With PBEsol ΔSCF on r2SCAN+rVV10 geometries, we obtain for an Al atom (in C6H19AlN3; bonded to 3 N, and to O of the surface) of reacted Al(NMe2)3 (turned into C6H19AlN3 (with H from the slab, on Hf and O)) on amorphous HfO2 with 6.7 OH groups/nm² (coverage = 0.84/nm2) (remark: its lab check passed, but had no case like this; one small patch, and a learned potential made the glass; its calibration, in a metal, may not carry over; other products may be lower) an Al 2p3/2 BE (vs. E_vac of the adsorbate-free surface, one-point calibration to experiment) of 78.51 eV.
With PBEsol ΔSCF on r2SCAN+rVV10 geometries, we obtain for an Al atom (in CH2Al; bonded to C, and to 3 O of the surface) of the adsorbed product of the step O-AlMe2* → O-Al(CH2)* + CH4 (earlier: AlMe3 monomer binds at O-H and loses Me as CH4) on hydroxyl-terminated α-Al2O3(0001) at a bridging OH coverage of 15.3 nm⁻² (coverage = 0.73/nm2) (remark: its lab check passed, but had no case like this; its calibration, in a metal, may not carry over; the product may have lower forms) an Al 2p3/2 BE (vs. E_vac of the adsorbate-free surface, one-point calibration to experiment) of 76.59 eV.